{"formula": "In2AuNi2(11-20) surface", "sg": "No. 156", "case": "6.4 Å thick", "xc": "r2SCAN", "N(E) within ~0.2 eV of E_F [states/eV per atom]": 0.569}
{"formula": "RuNiAl4", "sg": "R-3m", "case": "(11-20) surface, 8.1 Å film", "xc": "LDA", "N(E) within ~0.2 eV of E_F [states/eV per atom]": 0.469}
{"formula": "WNb", "sg": "No. 65", "xc": "PBE", "N(E) within ~0.2 eV of E_F [states/eV per atom]": 0.610, "average Fermi velocity [10⁵ m/s]": 7.654}
{"formula": "gamma-CuTi", "xc": "PBEsol", "N(E) within ~0.2 eV of E_F [states/eV per atom]": 0.623, "average Fermi velocity [10⁵ m/s]": 3.799}
{"formula": "SiAl2", "sg": "P-3m1", "xc": "LDA (VWN)", "N(E) within ~0.2 eV of E_F [states/eV per atom]": 0.403, "average Fermi velocity [10⁵ m/s]": 13.63}
{"formula": "thallium metal(11-20) surface", "sg": "No. 194", "case": "5.2 Å thick", "xc": "PBEsol", "remark": "doubtful", "N(E) within ~0.2 eV of E_F [states/eV per atom]": 0.717}
{"formula": "CrTi3CN3(010) surface", "sg": "No. 8", "case": "7.5 Å thick", "xc": "r2SCAN", "N(E) within ~0.2 eV of E_F [states/eV per atom]": 0.365, "spin polarisation of the electronic states near the Fermi level [%]": 8.46, "largest atomic spin magnetic moment [μ_B]": 1.982}
{"formula": "manganese(II) selenide", "sg": "No. 194", "xc": "LDA", "remark": "not the ground state", "N(E) within ~0.2 eV of E_F [states/eV per atom]": 0.930, "average Fermi velocity [10⁵ m/s]": 3.468, "spin polarisation of the electronic states near the Fermi level [%]": -18.58, "largest atomic spin magnetic moment [μ_B]": 3.371}